r2SCAN gives GeMn2 (P63/mmc, no. 194) (+1% biaxial strain in the (0001) plane) an ε_⊥ (normal to the (0001) plane) of -0.171 %.

r2SCAN gives ScAl5N6 (P3m1) (+3% biaxial strain in the (0001) plane) an ε_⊥ (normal to the (0001) plane) of -2.240 %.

r2SCAN predicts that In4P2AsSb (P3m1) (-3% biaxial strain in the (0001) plane) has an ε_⊥ (normal to the (0001) plane) of 1.684 %.

r2SCAN predicts that SrHfO3 (strontium hafnate) (R-3, no. 148) (-1% biaxial strain in the (0001) plane) has an ε_⊥ (normal to the (0001) plane) of 0.904 %.

r2SCAN gives BaCrF6 (R-3m) (-1% biaxial strain in the (0001) plane) an ε_⊥ (normal to the (0001) plane) of 0.516 %.

HSE06+D3 predicts that Hf2SnSe6 (P-3m1) (+1.5% biaxial strain in the (0001) plane) has an ε_⊥ (normal to the (0001) plane) of -0.706 %.

PBEsol gives CuGdO2 (P63/mmc, no. 194) (-1% biaxial strain in the (0001) plane) an ε_⊥ (normal to the (0001) plane) of 0.714 %.

r2SCAN gives β-tellurium trioxide (-2% biaxial strain in the (0001) plane) an ε_⊥ (normal to the (0001) plane) of 1.262 %.

HSE06 gives Al3CuGaInO8 (R3m, no. 160) (-1.5% biaxial strain in the (0001) plane) an ε_⊥ (normal to the (0001) plane) of 1.059 %.

PBEsol gives AlAs2B (R3m, no. 160) (-2% biaxial strain in the (0001) plane) an ε_⊥ (normal to the (0001) plane) of 0.802 %.

r²SCAN+D3(BJ) predicts that S4SnTi (P3m1, no. 156) (-2% biaxial strain in the (0001) plane) has an ε_⊥ (normal to the (0001) plane) of 1.109 %.

r2SCAN gives Al2AsP (R-3m, no. 166) (+1.6% biaxial strain in the (0001) plane) an ε_⊥ (normal to the (0001) plane) of -1.313 %.

HSE06 gives Cd2Hg2S5Zn (R3m, no. 160) (+0.75% biaxial strain in the (0001) plane) an ε_⊥ (normal to the (0001) plane) of -0.610 %.

r2SCAN gives B5P3Sb2 (R3m, no. 160) (+2% biaxial strain in the (0001) plane) an ε_⊥ (normal to the (0001) plane) of -0.429 %.

PBEsol predicts that ScAuO2 (P63/mmc) (+0.5% biaxial strain in the (0001) plane) has an ε_⊥ (normal to the (0001) plane) of -0.307 %.

r2SCAN predicts that Ge12Si3Sn (P3m1, no. 156) (-1.5% biaxial strain in the (0001) plane) has an ε_⊥ (normal to the (0001) plane) of 0.644 %.